Relaxed structures from a DFT study of Na on Cd's site in Mg3CdTe4 (P-43m)

They can include metastable forms and reference structures, such as a clean host or a free molecule. Learned potentials proposed many of the starting structures, and made any amorphous part.

A periodic cell (Cd5Mg18NaTe24, charge -1), relaxed in r2SCAN+rVV10:
48
Lattice="6.4584 -6.4584 6.4584 6.4584 -6.4584 -6.4584 6.4584 12.9167 0" pbc="T T T"
Na 6.469 -6.442 -6.443
Te 11.311 -1.593 -4.815
Te 8.068 1.591 -4.813
Te 11.209 4.742 -4.757
Te 8.167 -4.744 -4.741
Mg 9.704 -6.42 -3.233
Mg 6.487 -3.217 -3.228
Mg 12.928 -3.211 -3.224
Mg 9.688 -0.003 -3.208
Mg 6.444 3.204 -3.226
Mg 12.89 3.214 -3.23
Mg 9.672 6.422 -3.236
Te 8.091 -8.085 -1.667
Te 11.285 8.085 -1.665
Te 11.323 -4.823 -1.617
Te 8.089 -1.612 -1.6
Te 14.591 -1.647 -1.645
Te 4.782 1.64 -1.645
Te 11.287 1.609 -1.603
Te 8.056 4.816 -1.626
Mg 3.232 -3.225 -0.054
Mg 16.136 3.219 -0.054
Cd 6.459 -6.46 -0.046
Cd 12.932 -6.512 -0.017
Mg 16.135 -3.257 0.044
Mg 9.684 -3.249 -0.008
Cd 6.43 0.033 -0.005
Cd 12.946 -0.035 -0.006
Mg 9.69 3.243 -0.01
Mg 3.238 3.251 0.047
Cd 6.45 6.502 -0.023
Te 11.286 -8.119 1.606
Te 8.09 -4.837 1.618
Te 11.285 -1.654 1.627
Te 4.811 -1.615 1.608
Te 14.558 1.614 1.613
Te 8.089 1.653 1.629
Te 11.283 4.833 1.616
Te 8.085 8.113 1.606
Mg 9.678 -6.506 3.204
Mg 6.427 -3.232 3.195
Mg 9.686 -0.002 3.208
Mg 12.94 3.23 3.202
Mg 9.692 6.498 3.203
Te 4.765 -4.756 4.737
Te 14.604 4.755 4.741
Te 8.113 -1.659 4.789
Te 11.26 1.65 4.794

A periodic cell (Cd5Mg18NaTe24, charge +1), relaxed in r2SCAN+rVV10:
48
Lattice="6.4584 -6.4584 6.4584 6.4584 -6.4584 -6.4584 6.4584 12.9167 0" pbc="T T T"
Te 11.218 -1.682 -4.835
Te 8.152 1.684 -4.837
Te 7.438 -5.473 -4.531
Te 11.911 5.445 -4.5
Mg 9.685 0.002 -3.229
Mg 9.599 -6.595 -3.026
Mg 6.322 -3.318 -3.023
Mg 13.062 3.302 -3.009
Mg 9.763 6.606 -3.013
Te 14.49 -1.6 -1.751
Te 8.112 -1.675 -1.667
Te 4.889 1.602 -1.746
Te 11.263 1.668 -1.66
Te 11.239 -4.826 -1.635
Te 8.135 4.824 -1.632
Te 8.145 -8.139 -1.292
Te 4.789 -4.785 -1.291
Mg 15.89 -3.482 -0.398
Mg 3.487 3.487 -0.403
Cd 6.495 -0.001 -0.052
Cd 12.885 -0.008 -0.051
Cd 12.928 -6.414 -0.003
Mg 9.664 -3.246 0.02
Mg 9.715 3.249 0.023
Cd 6.445 6.411 -0.002
Mg 9.794 -9.779 0.161
Cd 6.464 -6.465 0.182
Mg 3.138 -3.139 0.156
Te 11.454 -8.132 1.645
Te 11.286 -1.637 1.594
Te 4.769 -1.456 1.621
Te 14.608 1.457 1.617
Te 8.087 1.64 1.591
Te 7.922 8.14 1.634
Te 8.114 -4.778 1.719
Te 11.262 4.783 1.726
Mg 9.749 -6.522 3.127
Mg 6.365 -3.145 3.13
Mg 9.688 0.005 3.14
Mg 13.018 3.146 3.128
Mg 9.623 6.537 3.124
Mg 12.957 -3.163 3.183
Mg 6.416 3.165 3.182
Te 8.32 -8.31 4.594
Te 4.611 -4.611 4.599
Te 8.035 -1.574 4.744
Te 11.342 1.58 4.747
Na 12.861 6.389 5.675

A periodic cell (Cd5Mg18NaTe24, charge +3, atomic moments summing to 1.1 μB), relaxed in r2SCAN+rVV10:
48
Lattice="6.4584 -6.4584 6.4584 6.4584 -6.4584 -6.4584 6.4584 12.9167 0" pbc="T T T"
Te 7.431 -5.493 -4.803
Te 11.26 -1.658 -4.781
Te 8.13 1.665 -4.786
Te 11.884 5.438 -4.756
Mg 12.863 -3.296 -3.219
Mg 9.684 -0.004 -3.198
Mg 6.518 3.287 -3.219
Mg 9.56 -6.507 -3.12
Mg 6.425 -3.357 -3.135
Mg 12.938 3.335 -3.096
Mg 9.791 6.523 -3.105
Te 10.874 -10.864 -1.98
Te 2.06 -2.041 -1.966
Te 8.123 -1.721 -1.664
Te 11.191 -4.831 -1.622
Te 14.456 -1.6 -1.648
Te 4.931 1.586 -1.649
Te 11.242 1.697 -1.643
Te 8.185 4.826 -1.613
Te 4.83 -4.81 -1.42
Te 14.511 4.851 -1.422
Mg 15.875 -3.488 -0.321
Mg 3.541 3.504 -0.339
Cd 12.889 -6.352 0.026
Cd 6.599 -0.02 -0.024
Cd 12.788 0 -0.017
Cd 6.499 6.359 0.032
Mg 9.677 -3.235 0.065
Mg 9.702 3.233 0.077
Mg 3.279 -3.236 0.227
Mg 16.087 3.273 0.193
Cd 12.902 6.47 0.212
Te 11.425 -8.156 1.638
Te 14.593 1.47 1.619
Te 11.274 -1.646 1.679
Te 4.804 -1.466 1.655
Te 8.104 1.636 1.678
Te 7.956 8.165 1.661
Te 8.099 -4.808 1.769
Te 11.281 4.812 1.785
Mg 9.852 -6.44 3.145
Mg 12.929 3.055 3.147
Mg 6.489 -3.059 3.166
Mg 9.698 0.005 3.233
Mg 9.523 6.439 3.156
Te 8.046 -1.562 4.866
Te 11.357 1.576 4.861
Na 12.824 6.364 5.294

A periodic cell (Cd5Mg18NaTe24, atomic moments summing to 0.6 μB), relaxed in r2SCAN+rVV10:
48
Lattice="6.4584 -6.4584 6.4584 6.4584 -6.4584 -6.4584 6.4584 12.9167 0" pbc="T T T"
Te 8.189 -4.728 -4.79
Te 11.313 -1.591 -4.819
Te 8.059 1.589 -4.819
Te 11.196 4.738 -4.805
Mg 9.694 -6.44 -3.239
Mg 6.492 -3.226 -3.228
Mg 9.686 -0.001 -3.219
Mg 12.874 3.226 -3.235
Mg 9.684 6.427 -3.242
Te 11.131 -11.124 -1.729
Te 14.521 4.846 -1.665
Te 11.311 8.061 -1.665
Te 8.247 11.117 -1.733
Te 11.293 -4.825 -1.626
Te 14.556 -1.661 -1.644
Te 8.105 -1.631 -1.612
Te 11.271 1.626 -1.613
Te 4.818 1.658 -1.643
Te 8.084 4.817 -1.63
Cd 12.913 -6.499 -0.027
Mg 3.298 -3.279 0.023
Mg 9.68 -3.256 0.008
Mg 16.106 -3.283 0.01
Cd 6.461 0.029 -0.022
Cd 12.915 -0.031 -0.022
Mg 9.696 3.249 0.007
Mg 3.27 3.282 0.008
Mg 16.076 3.27 0.025
Cd 6.466 6.488 -0.031
Cd 12.917 6.454 0.013
Te 11.298 -8.114 1.623
Te 11.283 -1.653 1.621
Te 4.836 -1.603 1.618
Te 14.535 1.601 1.625
Te 8.089 1.654 1.622
Te 8.072 8.112 1.621
Te 8.091 -4.841 1.654
Te 11.279 4.838 1.655
Mg 9.719 -6.476 3.226
Mg 6.455 -3.206 3.217
Mg 12.921 -3.233 3.219
Mg 9.685 -0.001 3.188
Mg 6.449 3.231 3.221
Mg 12.909 3.203 3.222
Mg 9.653 6.478 3.225
Te 8.118 -1.634 4.799
Te 11.255 1.626 4.803
Na 6.467 -6.454 6.367

A periodic cell (Cd5Mg18NaTe24, charge +2, atomic moments summing to 0.6 μB), relaxed in r2SCAN+rVV10:
48
Lattice="6.4584 -6.4584 6.4584 6.4584 -6.4584 -6.4584 6.4584 12.9167 0" pbc="T T T"
Te 11.257 -1.661 -4.797
Te 8.134 1.666 -4.805
Te 7.43 -5.49 -4.738
Te 11.89 5.437 -4.691
Mg 9.686 -0.002 -3.204
Mg 6.514 3.294 -3.239
Mg 9.566 -6.55 -3.112
Mg 6.385 -3.352 -3.114
Mg 12.984 3.327 -3.083
Mg 9.788 6.56 -3.089
Te 10.942 -10.939 -1.892
Te 1.971 -1.953 -1.881
Te 8.119 -1.715 -1.672
Te 14.466 -1.602 -1.678
Te 4.922 1.599 -1.678
Te 11.251 1.696 -1.65
Te 11.197 -4.838 -1.637
Te 8.175 4.832 -1.626
Te 4.834 -4.819 -1.382
Te 14.54 4.826 -1.388
Mg 3.532 3.509 -0.359
Mg 15.883 -3.486 -0.342
Cd 12.893 -6.381 0.011
Cd 6.559 -0.024 -0.033
Cd 12.824 0.006 -0.026
Cd 6.492 6.388 0.019
Mg 9.666 -3.25 0.051
Mg 9.715 3.253 0.065
Mg 9.677 -9.677 0.19
Cd 6.457 -6.456 0.209
Mg 3.246 -3.22 0.188
Te 11.424 -8.132 1.648
Te 11.277 -1.645 1.641
Te 4.798 -1.476 1.636
Te 14.588 1.476 1.622
Te 8.098 1.639 1.635
Te 7.955 8.152 1.649
Te 8.106 -4.8 1.765
Te 11.277 4.808 1.778
Mg 9.802 -6.476 3.171
Mg 6.431 -3.104 3.171
Mg 9.692 0.005 3.192
Mg 12.972 3.103 3.166
Mg 6.412 3.156 3.223
Mg 9.564 6.486 3.166
Te 8.046 -1.567 4.819
Te 11.346 1.573 4.819
Na 12.817 6.368 5.384

A periodic cell (Cd5Mg18NaTe24, charge +2, atomic moments summing to 0.6 μB), relaxed in r2SCAN+rVV10:
48
Lattice="6.4584 -6.4584 6.4584 6.4584 -6.4584 -6.4584 6.4584 12.9167 0" pbc="T T T"
Te 11.231 -1.675 -4.818
Te 8.143 1.676 -4.818
Te 7.44 -5.478 -4.578
Te 11.904 5.448 -4.543
Mg 9.686 0 -3.229
Mg 9.591 -6.575 -3.021
Mg 6.353 -3.324 -3.029
Mg 13.029 3.308 -3.01
Mg 9.771 6.586 -3.009
Te 8.118 -1.676 -1.666
Te 14.48 -1.601 -1.717
Te 4.9 1.599 -1.716
Te 11.255 1.665 -1.656
Te 11.234 -4.825 -1.629
Te 8.14 4.824 -1.626
Te 4.778 -4.762 -1.302
Te 14.596 4.774 -1.304
Mg 15.876 -3.492 -0.374
Mg 3.507 3.498 -0.383
Cd 12.92 -6.392 0.006
Mg 9.686 -3.224 0.013
Cd 6.523 -0.006 -0.048
Cd 12.858 -0.003 -0.043
Mg 9.693 3.224 0.017
Cd 6.456 6.391 0.008
Mg 9.775 -9.77 0.178
Mg 3.152 -3.137 0.2
Cd 12.917 6.455 0.182
Te 11.455 -8.149 1.644
Te 11.288 -1.635 1.621
Te 4.778 -1.451 1.645
Te 14.61 1.458 1.632
Te 8.085 1.637 1.619
Te 7.922 8.15 1.646
Te 8.123 -4.777 1.697
Te 11.252 4.779 1.705
Mg 9.798 -6.465 3.102
Mg 6.441 -3.109 3.121
Mg 12.943 3.102 3.11
Mg 9.58 6.475 3.109
Mg 12.964 -3.166 3.195
Mg 9.688 0.004 3.159
Mg 6.41 3.167 3.196
Te 8.374 -8.367 4.507
Te 4.562 -4.558 4.513
Te 8.044 -1.567 4.782
Te 11.338 1.574 4.784
Na 12.853 6.388 5.608

A periodic cell (Cd11Mg36NaTe48, charge -1), relaxed in r2SCAN+rVV10:
96
Lattice="6.4584 12.9167 6.4584 6.4584 6.4584 -12.9167 -6.4584 12.9167 -6.4584" pbc="T T T"
Na 0.01 19.389 -19.36
Te 1.702 21.083 -17.661
Mg 3.226 19.402 -16.142
Mg 3.234 25.829 -16.137
Te 1.636 17.734 -14.552
Te 4.816 27.477 -14.554
Te 4.821 14.546 -14.547
Te 4.837 21.013 -14.535
Cd 0.001 12.919 -12.915
Cd 6.457 12.897 -12.916
Mg 3.225 16.145 -12.917
Cd 0 19.379 -12.935
Cd 6.462 19.378 -12.911
Mg 3.231 22.611 -12.917
Te 4.818 11.274 -11.277
Te 8.092 14.543 -11.28
Te 1.639 14.553 -11.274
Te -1.631 17.746 -11.287
Te 4.826 17.732 -11.28
Te 1.635 21.011 -11.282
Te 8.084 21.012 -11.287
Te 4.825 24.205 -11.282
Mg 6.485 9.691 -9.679
Mg 3.228 12.907 -9.689
Mg -0.009 16.139 -9.688
Mg 6.465 16.143 -9.68
Mg 3.235 19.375 -9.691
Mg 9.695 19.4 -9.678
Mg 6.463 22.609 -9.688
Mg 3.229 25.835 -9.68
Mg 6.425 29.063 -9.689
Te 4.813 8.098 -8.096
Te 1.626 11.287 -8.086
Te 8.087 11.306 -8.066
Te -1.647 14.556 -8.097
Te 4.813 14.553 -8.094
Te 1.639 17.734 -8.104
Te 8.097 17.733 -8.091
Te 4.827 21.008 -8.095
Te 1.631 24.2 -8.085
Te 8.08 24.216 -8.095
Te 4.817 27.457 -8.074
Cd -0.004 6.466 -6.456
Mg 3.222 9.681 -6.46
Cd -0.024 12.921 -6.456
Mg 3.228 16.149 -6.453
Cd 0.013 19.381 -6.469
Cd 6.48 19.38 -6.456
Mg 3.238 22.607 -6.455
Mg 9.691 22.598 -6.491
Cd 6.443 12.924 -6.441
Mg -3.231 16.145 -6.422
Mg 9.687 16.144 -6.42
Te 1.636 8.095 -4.812
Te -1.643 11.279 -4.819
Te 4.809 11.275 -4.816
Te 8.071 14.539 -4.804
Te 1.632 14.552 -4.821
Te 4.828 17.744 -4.825
Te 11.221 17.679 -4.763
Te -1.613 17.763 -4.827
Te 1.647 20.998 -4.842
Te 8.105 21.012 -4.817
Te 4.842 24.195 -4.835
Mg 3.224 6.448 -3.225
Mg -0.011 9.687 -3.23
Mg 6.461 9.69 -3.227
Mg 3.221 12.915 -3.221
Mg -0.004 16.152 -3.225
Mg 6.456 16.15 -3.217
Mg 9.689 19.337 -3.229
Mg 3.232 19.378 -3.227
Mg 0.031 22.605 -3.226
Mg 6.461 22.599 -3.234
Mg 3.223 25.797 -3.225
Te 1.687 24.141 -1.693
Te 1.636 4.814 -1.636
Te 4.821 8.095 -1.642
Te 1.631 11.271 -1.631
Te 4.817 14.549 -1.629
Te 1.633 17.746 -1.632
Te 8.077 17.738 -1.611
Te 4.838 21.002 -1.641
Mg 3.232 9.684 0.007
Cd 6.458 12.921 0.022
Mg 9.682 16.142 0.004
Mg 3.226 16.151 0.007
Cd 0 19.4 0.002
Mg 3.222 22.609 -0.033
Te 4.821 11.275 1.638
Te 8.097 14.554 1.646
Te 4.819 17.758 1.623
Te 1.64 21.02 1.641
Mg 6.425 16.142 3.231
Mg 3.223 19.374 3.225
Te 4.766 14.61 4.765

A periodic cell (Cd11Mg36NaTe48, atomic moments summing to 0.6 μB), relaxed in r2SCAN+rVV10:
96
Lattice="6.4584 12.9167 6.4584 6.4584 6.4584 -12.9167 -6.4584 12.9167 -6.4584" pbc="T T T"
Te 1.64 17.742 -14.569
Cd -0.004 12.95 -12.925
Mg 3.229 16.151 -12.937
Cd 0.005 19.381 -12.944
Mg 3.228 22.608 -12.932
Te 4.822 11.279 -11.287
Te 1.644 14.56 -11.288
Te 4.824 17.732 -11.295
Te -1.629 17.75 -11.292
Te 1.635 21.011 -11.293
Te 4.821 24.202 -11.293
Mg 0.006 9.693 -9.693
Mg 6.491 9.684 -9.712
Mg -3.217 12.919 -9.691
Mg 3.233 12.917 -9.697
Mg 6.459 16.144 -9.7
Mg 0.002 16.152 -9.7
Mg 3.234 19.375 -9.707
Mg 6.46 22.61 -9.702
Mg 3.228 25.832 -9.697
Mg 6.446 29.062 -9.693
Te 11.208 21.076 -8.152
Te 4.826 8.098 -8.114
Te 1.634 11.289 -8.097
Te 8.086 11.297 -8.087
Te -1.628 14.564 -8.1
Te 4.818 14.556 -8.103
Te 1.647 17.738 -8.109
Te 8.091 17.74 -8.114
Te 4.829 21.006 -8.108
Te 1.63 24.206 -8.095
Te 8.065 24.224 -8.099
Te 4.803 27.469 -8.088
Cd 0.02 6.462 -6.459
Mg -3.191 9.657 -6.454
Mg 3.235 9.685 -6.476
Cd -0.008 12.922 -6.459
Cd 6.444 12.917 -6.465
Mg 3.229 16.147 -6.461
Mg 9.669 16.133 -6.464
Cd 0.012 19.381 -6.483
Cd 6.474 19.379 -6.471
Mg 3.237 22.609 -6.477
Mg 9.68 22.623 -6.491
Mg 3.224 3.233 -6.45
Mg -3.225 16.155 -6.437
Te 1.659 20.995 -4.854
Te 1.648 8.097 -4.826
Te -1.622 11.277 -4.818
Te 4.817 11.278 -4.829
Te 8.071 14.536 -4.825
Te -4.76 14.6 -4.787
Te 1.638 14.552 -4.826
Te 4.833 17.741 -4.838
Te 11.214 17.656 -4.781
Te -1.608 17.763 -4.836
Te 8.095 21.017 -4.833
Te 4.837 24.201 -4.843
Mg 0.014 22.584 -3.251
Mg 3.233 6.458 -3.229
Mg 0.012 9.688 -3.228
Mg 6.464 9.691 -3.24
Mg -3.227 12.949 -3.245
Mg 3.228 12.916 -3.231
Mg -0.004 16.15 -3.236
Mg 6.454 16.144 -3.234
Mg -3.229 19.366 -3.239
Mg 3.232 19.366 -3.236
Mg 9.694 19.37 -3.249
Te 4.853 20.985 -1.654
Te 1.745 24.076 -1.723
Te 1.639 4.82 -1.643
Te -1.629 8.09 -1.643
Te 4.827 8.103 -1.643
Te 1.643 11.278 -1.632
Te 4.824 14.549 -1.636
Te -1.624 14.558 -1.633
Te 1.633 17.742 -1.64
Te 8.093 17.734 -1.639
Te -1.639 21.007 -1.649
Cd 0.002 6.449 -0.005
Mg 3.239 9.692 0.007
Cd -0.005 12.92 -0.013
Cd 6.457 12.921 0.013
Mg 3.227 16.149 -0.004
Cd 0 19.387 -0.006
Na 0.014 25.837 -0.048
Te 1.639 8.089 1.628
Te 4.824 11.285 1.644
Te 1.617 14.557 1.608
Te 8.089 14.557 1.646
Te 4.826 17.756 1.61
Te 1.639 21.006 1.638
Mg 3.225 12.96 3.225
Mg 6.423 16.153 3.237
Mg 3.232 19.372 3.226

A periodic cell (Cd5Mg18NaTe24, charge +1), relaxed in HSE06 with forces of up to 0.18 eV/Å left:
48
Lattice="6.4584 -6.4584 6.4584 6.4584 -6.4584 -6.4584 6.4584 12.9167 0" pbc="T T T"
Te 11.225 -1.679 -4.84
Te 8.147 1.681 -4.84
Te 7.423 -5.493 -4.506
Te 11.929 5.467 -4.473
Mg 9.686 0.001 -3.23
Mg 9.605 -6.601 -3.026
Mg 6.319 -3.313 -3.026
Mg 13.065 3.297 -3.011
Mg 9.756 6.609 -3.013
Te 14.484 -1.599 -1.751
Te 8.107 -1.671 -1.665
Te 4.897 1.601 -1.746
Te 11.268 1.665 -1.658
Te 11.242 -4.83 -1.634
Te 8.131 4.828 -1.629
Te 8.138 -8.133 -1.304
Te 4.791 -4.788 -1.303
Mg 15.882 -3.49 -0.409
Mg 3.496 3.495 -0.415
Cd 12.925 -6.418 -0.002
Mg 9.665 -3.245 0.018
Cd 6.49 -0.004 -0.045
Cd 12.889 -0.006 -0.045
Mg 9.713 3.248 0.022
Cd 6.448 6.416 0
Mg 9.601 9.769 0.148
Mg 9.788 -9.769 0.151
Cd 6.463 -6.464 0.182
Te 11.445 -8.129 1.646
Te 11.287 -1.637 1.595
Te 4.767 -1.469 1.624
Te 14.611 1.47 1.619
Te 8.086 1.639 1.591
Te 7.932 8.135 1.637
Te 8.116 -4.779 1.715
Te 11.262 4.783 1.722
Mg 9.749 -6.521 3.13
Mg 6.367 -3.149 3.131
Mg 9.688 0.005 3.141
Mg 13.016 3.149 3.129
Mg 9.626 6.535 3.127
Mg 12.959 -3.162 3.183
Mg 6.415 3.163 3.182
Te 8.323 -8.312 4.592
Te 4.606 -4.607 4.596
Te 8.036 -1.571 4.743
Te 11.343 1.577 4.746
Na 12.859 6.391 5.68

A periodic cell (Cd5Mg18NaTe24, net moment 1 μB), relaxed in HSE06:
48
Lattice="6.4584 -6.4584 6.4584 6.4584 -6.4584 -6.4584 6.4584 12.9167 0" pbc="T T T"
Te 8.189 -4.728 -4.79
Te 11.313 -1.591 -4.819
Te 8.059 1.589 -4.819
Te 11.196 4.738 -4.805
Mg 9.694 -6.44 -3.239
Mg 6.492 -3.226 -3.228
Mg 9.686 -0.001 -3.219
Mg 12.874 3.226 -3.235
Mg 9.684 6.427 -3.242
Te 11.131 -11.124 -1.729
Te 14.521 4.846 -1.665
Te 11.311 8.061 -1.665
Te 8.247 11.117 -1.733
Te 11.293 -4.825 -1.626
Te 14.556 -1.661 -1.644
Te 8.105 -1.631 -1.612
Te 11.271 1.626 -1.613
Te 4.818 1.658 -1.643
Te 8.084 4.817 -1.63
Cd 12.913 -6.499 -0.027
Mg 3.298 -3.279 0.023
Mg 9.68 -3.256 0.008
Mg 16.106 -3.283 0.01
Cd 6.461 0.029 -0.022
Cd 12.915 -0.031 -0.022
Mg 9.696 3.249 0.007
Mg 3.27 3.282 0.008
Mg 16.076 3.27 0.025
Cd 6.466 6.488 -0.031
Cd 12.917 6.454 0.013
Te 11.298 -8.114 1.623
Te 11.283 -1.653 1.621
Te 4.836 -1.603 1.618
Te 14.535 1.601 1.625
Te 8.089 1.654 1.622
Te 8.072 8.112 1.621
Te 8.091 -4.841 1.654
Te 11.279 4.838 1.655
Mg 9.719 -6.476 3.226
Mg 6.455 -3.206 3.217
Mg 12.921 -3.233 3.219
Mg 9.685 -0.001 3.188
Mg 6.449 3.231 3.221
Mg 12.909 3.203 3.222
Mg 9.653 6.478 3.225
Te 8.118 -1.634 4.799
Te 11.255 1.626 4.803
Na 6.467 -6.454 6.367

A periodic cell (Cd5Mg18NaTe24, charge -1), relaxed in HSE06:
48
Lattice="6.4584 -6.4584 6.4584 6.4584 -6.4584 -6.4584 6.4584 12.9167 0" pbc="T T T"
Na 6.469 -6.442 -6.443
Te 11.311 -1.593 -4.815
Te 8.068 1.591 -4.813
Te 11.209 4.742 -4.757
Te 8.167 -4.744 -4.741
Mg 9.704 -6.42 -3.233
Mg 6.487 -3.217 -3.228
Mg 12.928 -3.211 -3.224
Mg 9.688 -0.003 -3.208
Mg 6.444 3.204 -3.226
Mg 12.89 3.214 -3.23
Mg 9.672 6.422 -3.236
Te 8.091 -8.085 -1.667
Te 11.285 8.085 -1.665
Te 11.323 -4.823 -1.617
Te 8.089 -1.612 -1.6
Te 14.591 -1.647 -1.645
Te 4.782 1.64 -1.645
Te 11.287 1.609 -1.603
Te 8.056 4.816 -1.626
Mg 3.232 -3.225 -0.054
Mg 16.136 3.219 -0.054
Cd 6.459 -6.46 -0.046
Cd 12.932 -6.512 -0.017
Mg 16.135 -3.257 0.044
Mg 9.684 -3.249 -0.008
Cd 6.43 0.033 -0.005
Cd 12.946 -0.035 -0.006
Mg 9.69 3.243 -0.01
Mg 3.238 3.251 0.047
Cd 6.45 6.502 -0.023
Te 11.286 -8.119 1.606
Te 8.09 -4.837 1.618
Te 11.285 -1.654 1.627
Te 4.811 -1.615 1.608
Te 14.558 1.614 1.613
Te 8.089 1.653 1.629
Te 11.283 4.833 1.616
Te 8.085 8.113 1.606
Mg 9.678 -6.506 3.204
Mg 6.427 -3.232 3.195
Mg 9.686 -0.002 3.208
Mg 12.94 3.23 3.202
Mg 9.692 6.498 3.203
Te 4.765 -4.756 4.737
Te 14.604 4.755 4.741
Te 8.113 -1.659 4.789
Te 11.26 1.65 4.794

A periodic cell (Cd5Mg18NaTe24, net moment 1 μB), relaxed in HSE06:
48
Lattice="6.4584 -6.4584 6.4584 6.4584 -6.4584 -6.4584 6.4584 12.9167 0" pbc="T T T"
Te 8.181 -4.771 -4.788
Te 11.304 -1.593 -4.811
Te 8.066 1.596 -4.798
Te 11.228 4.733 -4.79
Mg 9.693 -6.411 -3.205
Mg 6.516 -3.234 -3.238
Mg 12.902 -3.216 -3.213
Mg 9.7 0.01 -3.205
Mg 6.458 3.229 -3.228
Mg 12.871 3.229 -3.204
Mg 9.695 6.4 -3.242
Te 8.076 -8.073 -1.651
Te 4.83 -4.831 -1.673
Te 11.303 -4.819 -1.593
Te 8.093 -1.612 -1.618
Te 14.556 -1.637 -1.629
Te 11.282 1.622 -1.583
Te 4.811 1.665 -1.628
Te 8.068 4.828 -1.627
Mg 16.139 3.215 -0.077
Cd 12.923 -6.486 0.006
Mg 16.105 -3.251 0.041
Mg 9.686 -3.216 -0.001
Cd 6.458 0.032 -0.019
Cd 12.917 -0.033 0.012
Mg 9.665 3.236 -0.001
Mg 3.241 3.271 0.038
Cd 6.444 6.479 -0.023
Cd 12.918 6.455 -0.014
Mg 3.316 -3.301 0.077
Te 11.271 -8.141 1.626
Te 8.06 -4.794 1.618
Te 4.819 -1.574 1.619
Te 14.574 1.631 1.632
Te 8.073 1.653 1.64
Te 11.242 4.861 1.617
Te 8.045 8.115 1.618
Te 11.272 -1.636 1.654
Mg 9.759 -6.36 3.128
Mg 12.793 3.152 3.129
Mg 6.409 -3.198 3.218
Mg 9.653 -0.002 3.221
Mg 9.644 6.503 3.223
Te 14.806 4.554 4.532
Te 11.236 8.132 4.732
Te 8.086 -1.646 4.82
Te 11.234 1.631 4.823
Na 12.923 6.45 6.448

A periodic cell (Cd5Mg18NaTe24, charge +3, net moment 2 μB), relaxed in HSE06 with forces of up to 0.22 eV/Å left:
48
Lattice="6.4584 -6.4584 6.4584 6.4584 -6.4584 -6.4584 6.4584 12.9167 0" pbc="T T T"
Te 7.409 -5.514 -4.783
Te 11.273 -1.653 -4.783
Te 8.118 1.659 -4.788
Te 11.906 5.46 -4.734
Mg 12.866 -3.301 -3.221
Mg 9.685 -0.004 -3.199
Mg 6.516 3.292 -3.22
Mg 9.563 -6.515 -3.116
Mg 6.417 -3.352 -3.131
Mg 12.945 3.332 -3.091
Mg 9.784 6.529 -3.101
Te 10.852 -10.846 -1.996
Te 2.085 -2.061 -1.983
Te 8.119 -1.72 -1.664
Te 11.192 -4.834 -1.623
Te 14.449 -1.606 -1.642
Te 4.937 1.593 -1.645
Te 11.247 1.695 -1.643
Te 8.182 4.829 -1.61
Te 4.827 -4.811 -1.432
Te 14.51 4.852 -1.434
Mg 15.866 -3.499 -0.326
Mg 3.551 3.515 -0.343
Cd 12.885 -6.356 0.024
Cd 6.595 -0.023 -0.018
Cd 12.79 0.003 -0.011
Cd 6.503 6.365 0.033
Mg 9.677 -3.236 0.062
Mg 9.704 3.235 0.075
Cd 6.445 -6.446 0.203
Mg 3.294 -3.253 0.234
Mg 16.072 3.292 0.196
Te 11.414 -8.152 1.649
Te 14.596 1.484 1.629
Te 11.273 -1.643 1.674
Te 4.799 -1.478 1.665
Te 8.105 1.634 1.672
Te 7.969 8.163 1.677
Te 8.098 -4.809 1.765
Te 11.285 4.815 1.782
Mg 9.864 -6.421 3.141
Mg 12.914 3.046 3.142
Mg 6.503 -3.05 3.16
Mg 9.698 0.005 3.23
Mg 9.513 6.417 3.154
Te 8.051 -1.559 4.867
Te 11.355 1.572 4.862
Na 12.817 6.357 5.282

A periodic cell (Cd5Mg18NaTe24, charge +2, net moment 1 μB), relaxed in HSE06:
48
Lattice="6.4584 -6.4584 6.4584 6.4584 -6.4584 -6.4584 6.4584 12.9167 0" pbc="T T T"
Te 11.273 -1.644 -4.801
Te 8.118 1.658 -4.814
Te 7.411 -5.485 -4.625
Te 11.888 5.455 -4.563
Mg 9.673 -0.006 -3.215
Mg 9.585 -6.558 -3.085
Mg 6.345 -3.34 -3.058
Mg 13.001 3.304 -3.05
Mg 9.766 6.597 -3.03
Te 11.227 -4.841 -1.651
Te 8.099 -1.691 -1.666
Te 14.467 -1.624 -1.68
Te 4.927 1.583 -1.682
Te 11.263 1.659 -1.661
Te 8.148 4.834 -1.621
Te 14.567 4.804 -1.383
Te 4.816 -4.805 -1.334
Mg 15.866 -3.544 -0.381
Mg 3.576 3.533 -0.39
Cd 12.887 -6.397 0.017
Mg 9.686 -3.235 0.004
Cd 6.534 -0.035 0
Cd 12.847 0.006 -0.012
Mg 9.698 3.221 0.019
Cd 6.512 6.414 0.047
Mg 3.179 -3.152 0.073
Mg 9.668 -9.656 0.217
Cd 6.459 -6.459 0.181
Te 11.439 -8.14 1.648
Te 11.283 -1.651 1.627
Te 14.607 1.468 1.617
Te 8.107 1.622 1.638
Te 8.162 -4.816 1.699
Te 4.774 -1.539 1.666
Te 11.289 4.749 1.71
Te 8.02 8.173 1.679
Mg 6.556 -3.099 3.101
Mg 9.565 6.363 3.097
Mg 9.79 -6.505 3.176
Mg 12.964 -3.171 3.215
Mg 9.721 0.004 3.188
Mg 13.015 3.126 3.163
Mg 6.42 3.155 3.199
Te 4.425 -4.413 4.415
Te 8.277 -8.255 4.608
Te 8.066 -1.556 4.815
Te 11.381 1.572 4.807
Na 12.717 6.404 5.555
